DFT results

With DFT-r2SCAN, we obtain for RbCsMgCl4 (I4mm) a formation energy per atom of -2.26 eV/atom.
With SCAN+rVV10, we obtain for K$_{2}$BaSrI$_{6}$ (R3) a formation energy per atom of -2.03 eV/atom.
Calculations on ScYTl$_{2}$Te$_{3}$S (Pm) with WC yield a formation energy per atom of -1.15 eV/atom.
Calculations on Ca$_{2}$OSe (I-42d) with DFT-r2SCAN yield a formation energy per atom of -2.55 eV/atom.
With DFT-PBEsol, we obtain for Ag$_{2}$Cu$_{2}$Sn (I4mm) (remark: doubtful: it relaxed to a cell whose proportions differ from the given one's by over 8%) a formation energy per atom of 0.10 eV/atom.
With r2SCAN+SOC, we obtain for HfNb$_{2}$C$_{2}$ (Immm) a formation energy per atom of -0.79 eV/atom.
Calculations on A15 Mo3Ge (Pm-3n) with DFT (LDA) yield a formation energy per atom of -0.22 eV/atom. Experiment gives Mo3Ge (Pm-3n) a formation enthalpy of -0.0544 eV/atom.
Calculations on Lu$_{3}$ScS$_{3}$O$_{4}$ (Amm2) with DFT-HSE06 yield a formation energy per atom of -2.96 eV/atom.
With DFT-HSE06, we obtain for W$_{2}$CSi (Pmm2) a formation energy per atom of 0.15 eV/atom.
With MACE-MPA-0+D3(BJ) (machine-learned potential), we obtain for Y$_{2}$ScInN$_{4}$ (Pmm2) a formation energy per atom of -1.41 eV/atom.
With DFT-r2SCAN, we obtain for In$_{2}$Ga$_{2}$AsP$_{3}$ (Pm) a formation energy per atom of -0.42 eV/atom.
With DFT (LDA), we obtain for Sc$_{2}$Pb (P6$_{3}$/mmc) a formation energy per atom of -0.43 eV/atom.